H-terminated Si(100)-(2×1) (one H per dimer atom), surface Si atom (bonded to 3 Si, and to Si of the adsorbate; level with the adsorbate-free surface's top heavy atom) beside the adsorbed product of the step Si-H* + SiH2(NEt2)2 → Si-SiH2(NEt2)* + HNEt2, coverage 0.85 per nm² by r2SCAN+rVV10 (remark: the product may have lower forms) => shortest bond length Si-Si 2.36 Å, longest bond length Si-Si 2.41 Å, bond length Si-Si (to the adsorbate) 2.36 Å